(101) surface of α-cristobalite SiO₂ with 4.9 Q³ silanols/nm², band of the antisymmetric C-H stretch of CH3 bonded to N (the lower in wavenumber of 2 such; 5 modes per cell) at the reacting site after the step O-SiMe3* + ZrCp(NMe2)3 → O-Zr(C5H5)(NMe2)2* + SiMe3(NMe2) (earlier: SiMe3(NMe2) binds at O-H and loses NMe2 as HNMe2), 1.6 nm² cell by rev-vdW-DF2 (remark: the product may have lower forms) -> mean length of the stretching bonds 1.109 Å
(101̄0) surface of β-Si₃N₄ bearing 4.5 NH₂ and 4.5 NH per square nanometer, band of the symmetric N-H stretch of hydrogen-bonded NH2 bonded to Si (2 modes per cell) at the reacting site before the step N-H* + SiMe3(NMe2) → N-SiMe3* + HNMe2, 1.3 nm² cell by r²SCAN+rVV10 -> mean length of the stretching bonds 1.017 Å, Cartesian force constant between the bond's two atoms (along the bond) 39.5 eV/Å², hydrogen-bond length from H to N 2.13 Å
(111)-oriented silicon with hydrogen surface termination outside the reaction site, band of the antisymmetric B-H stretch of BH3 bonded to Si (one mode per cell) at the reacting site after the step B2H6(g) → BH3* + BH3(g) (at two neighbouring top atoms (bare Si and bare Si)), 1.2 nm² cell by r²SCAN+rVV10 (remark: the product may have lower forms) -> mean length of the stretching bonds 1.209 Å, Cartesian force constant between the bond's two atoms (along the bond) 19.3 eV/Å²
amorphous InGaZnO4 with 6.9 OH per nm², band of the O-H stretch of hydrogen-bonded OH bonded to two Zn (one mode per cell) at the reacting site after the step O-H* + AlMe3 → O-AlMe2* + CH4, 1.2 nm² cell by PBEsol (remark: one small patch, and a learned potential made the glass; the product may have lower forms) -> mean length of the stretching bonds 0.995 Å
bare Ru(0001), band of the antisymmetric W-C stretch of C bonded to O and W (one mode per cell) at the reacting site before the step W(CO)5* → W(CO)4* + CO* (earlier: W(CO)6 dissociates at its bond to CO), 1.0 nm² cell by rev-vdW-DF2 -> mean length of the stretching bonds 2.042 Å
AlN(10-10), with one OH on each top Al and one H on each top N, band of the symmetric C-H stretch of CH3 bonded to Si (3 modes per cell) at the reacting site after the step O-H* + SiMe3(NMe2) → O-SiMe3* + HNMe2, 0.9 nm² cell by r²SCAN+rVV10 (remark: the product may have lower forms) -> mean length of the stretching bonds 1.095 Å, Cartesian force constant between the bond's two atoms (along the bond) 29.8 eV/Å²